{"formula": "CSi", "sg": "F4̄3m, no. 216", "case": "vanadium on the silicon sublattice at the Si-core Lomer dislocation, Burgers vector 1/2⟨110⟩, line along ⟨110⟩, glide plane (001), core structure: 5/7 ring, one defect per 12.3 Å of line", "xc": "HSE06 on r²SCAN geometries", "remark": "not checked against measurements; the crystal between the cell's cores is strongly sheared", "most stable charge state at the dislocation core with the Fermi level at mid-gap [e]": 0.00, "ground-state charge of the defect in bulk material away from the dislocation, EF at the middle of the band gap [e]": 1, "core-site defect level (+1/0) above bulk Ev [eV]": 0.72, "core-site defect level (0/-1) above bulk Ev [eV]": 1.71, "charge transition level ε(+1/0) in the bulk, relative to the VBM [eV]": 1.16, "charge transition level ε(0/-1) in the bulk, relative to the VBM [eV]": 2.08}
{"formula": "Si", "sg": "Fd3̄m, no. 227", "case": "Be_i at the 90° Shockley partial, Burgers vector 1/6⟨112⟩, line along ⟨110⟩, glide plane (111), core structure: glide set, with the double-period reconstruction, one defect per 15.4 Å of line", "xc": "HSE06 on r²SCAN geometries", "remark": "not checked against measurements", "most stable charge state at the dislocation core with the Fermi level at mid-gap [e]": 0.00, "ground-state charge of the defect in bulk material away from the dislocation, EF at the middle of the band gap [e]": 1, "core-site defect level (+2/0) above bulk Ev [eV]": 0.44, "charge transition level ε(+2/+1) in the bulk, relative to the VBM [eV]": 0.42, "charge transition level ε(+1/0) in the bulk, relative to the VBM [eV]": 0.89}